DFT results

| Formula | Case | Theory | Remark | Result |
|---|---|---|---|---|
| low-cristobalite SiO₂(101) with 4.9 NH₂ per square nanometre | etch step (*O)SiF3 + H2O(g) → *OH + SiF3(OH)(g) (H2O breaking the last Si-O back bond; once the site has reacted with 2 HF), 1.63 nm² cell | RPBE//r2SCAN+rVV10 | not checked against measurements; a better way to the gas may need less; the surface is metastable, as it has a lower form | desorption energy E_des of the volatile product 0.29 eV |
| hydroxylated hexagonal La2O3(0001), with 10.0 OH per nm² | reaction O-H* + O-AlMeCl* → (O)2AlCl* + CH4 (later ligand exchange; following O-H* + AlMe2Cl → O-AlMeCl* + CH4; the grafted Al is bonded to one O and one OH of the surface), 1.20 nm² cell | rev-vdW-DF2//r2SCAN+rVV10 | not checked against measurements; includes a rearrangement after desorption | desorption energy of the gas-phase product -0.46 eV |
| clean In₀.₅Ga₀.₅As(110) | etch step *AsH2 + *AsH → *As + AsH3(g) (AsH3 forming from AsH2 and a neighbouring AsH; once the site has reacted with 3 HCl), 1.46 nm² cell | HSE06-D3(BJ)//r2SCAN+rVV10 | not checked against measurements; includes a rearrangement after desorption; other bonds change too; the alloy is an ordered stand-in; the product's form varies between like surfaces | desorption energy E_des of the volatile product 0.00 eV |
| hydroxylated monoclinic ZrO₂(1̄11) surface with a bridging OH density of 4.5 nm⁻² | reaction O-H* + O-ZrBr3* → (O)2ZrBr2* + HBr (later ligand exchange; following O-H* + ZrBr4 → O-ZrBr3* + HBr; the grafted Zr is bonded to two O and one OH of the surface), 1.33 nm² cell | r2SCAN+rVV10 | not checked against measurements; may be largely strain | desorption energy of the gas-phase product 0.57 eV |
| Ru(101̄0) with 4.4 F/nm² on the terrace | etch step *RuF2 + *F → RuF3(g) (the Ru is an adatom, and takes F from the terrace), 0.92 nm² cell | r2SCAN+rVV10 | not checked against measurements; its electronic state is in doubt; r2SCAN+rVV10's magnetism here may be an artefact; the open-shell product is less sure | desorption energy of the volatile product 4.71 eV |
| hydroxyl-covered α-Al₂O₃(0001) surface bearing 15.3 bridging OH groups nm⁻² | reaction O-H* + Sb(NMe2)3 → O-Sb(NMe2)2* + HNMe2 (first ligand exchange), 1.37 nm² cell | ωB97M-V//r2SCAN+rVV10 | not checked against measurements; includes a rearrangement after desorption | desorption energy of the gas-phase product -0.48 eV |
| 4H-SiC(0001) with 1 ML OH (one per top Si atom) | reaction O-H* + Ti(NMe2)4 → O-Ti(NMe2)3* + HNMe2 (first ligand exchange), 0.98 nm² cell | rev-vdW-DF2//r2SCAN+rVV10 | not checked against measurements; includes a rearrangement after desorption; on the hexagonally stacked one of this polytype's two terraces | desorption energy of the gas-phase product -0.26 eV |
| Ta(110) with 0.8 Br per nm² on its terrace | etch step *TaBr + *Br → TaBr2(g) (the Ta is an adatom, and takes Br from the terrace), 1.23 nm² cell | RPBE//r2SCAN+rVV10 | not checked against measurements; the open-shell product is less sure | desorption energy of the volatile product 4.42 eV |
| hydroxylated wurtzite ZnO(0001), with 5.6 bridging OH per nm² | etch step *Zn + *OH + HI(g) → *Zn-I + H2O(g) (HI turning OH into H2O), 1.08 nm² cell | HSE06-D3(BJ)//r2SCAN+rVV10 | not checked against measurements; a better way to the gas may need less; the polar slab has an unscreened field | desorption energy E_des of the volatile product 1.10 eV |
| (110) surface of germanium with every outermost atom terminated by a single hydrogen atom | etch step (*Ge)(*GeH)2GeH + Br(g) → (*Ge)(*GeH)2Ge• + HBr(g) (Br• taking H), 1.36 nm² cell | RPBE//r2SCAN+rVV10 | not checked against measurements; other bonds change too | desorption energy E_des of the volatile product 0.02 eV |
| mono-F-terminated Si(110), one F per top-layer Si | etch step (*Si)SiF3 + Cl(g) → *Si• + SiClF3(g) (Cl• breaking the last Si-Si back bond; once the site has reacted with 2 F2), 1.25 nm² cell | r2SCAN+rVV10 | not checked against measurements | desorption energy of the volatile product 0.38 eV |
| H-terminated GaP(001)-(2×2) | reaction Ga(C2H5)3(g) + H* → Ga(C2H5)2* + C2H6(g) (exchange with a surface group; the molecule's C atom bonds to the surface group's H atom, and the rest of the molecule stays on the surface) at a surface P atom, one H on each dimer, 1.18 nm² cell | RPBE//r2SCAN+rVV10 | not checked against measurements; includes a rearrangement after desorption | desorption energy of the gas-phase product -0.68 eV |
| otherwise clean Si(001)-2×1 | reaction CH3* + H* → CH4(g) (recombinative desorption) at facing atoms of two dimer rows (Ge-CH3 and Ge-H), 2.36 nm² cell | RPBE//r2SCAN+rVV10 | not checked against measurements; a bare dimer is flat rather than buckled in some state; a state with two lone dangling bonds may have a lower, spin-polarized form; includes a rearrangement after desorption; its electronic state is in doubt | desorption energy of the gas-phase product -0.96 eV |
| AlN(101̄0) surface passivated with one fluorine atom on every top-layer aluminum and one hydrogen atom on every top-layer nitrogen | etch step *AlF + *N + HF(g) + H2O(g) → *AlF-F + *N-H + H2O(g), where F is shared with Al (HF splitting its H-F bond over AlF and N, with H2O as the proton's relay), 0.93 nm² cell | HSE06-D3(BJ)//r2SCAN+rVV10 | not checked against measurements; a better way to the gas may need less | desorption energy E_des of the volatile product 0.62 eV |
| InN (101̄0) surface, otherwise clean | reaction NH3(g) + C2H5* → NH2* + C2H6(g) (exchange with a surface group; the molecule's H atom bonds to the surface group's C atom, and the rest of the molecule stays on the surface) at a surface In atom, a neighbouring N bears H, 1.61 nm² cell | HSE06-D3(BJ)//r2SCAN+rVV10 | not checked against measurements; includes a rearrangement after desorption | desorption energy of the gas-phase product -0.18 eV |
| otherwise adsorbate-free GaN(101̄0) slab with an applied in-plane strain of +1.5% | reaction NH3(g) + CH3* → NH2* + CH4(g) (exchange with a surface group; the molecule's H atom bonds to the surface group's C atom, and the rest of the molecule stays on the surface) at a surface Ga atom, a neighbouring N bears H, 1.35 nm² cell | r2SCAN+rVV10 | not checked against measurements; includes a rearrangement after desorption | desorption energy of the gas-phase product -0.13 eV |
| bare (001) surface of β-Mo₂N | etch step *Mo + *NH2 + HF(g) → *Mo-F + NH3(g) (HF turning NH2 into NH3; once the site has reacted with 2 HF), 1.44 nm² cell | r2SCAN+rVV10 | not checked against measurements; a better way to the gas may need less; its electronic state is in doubt; r2SCAN+rVV10's magnetism here may be an artefact; the surface is metastable, as it has a lower form | desorption energy of the volatile product 1.94 eV |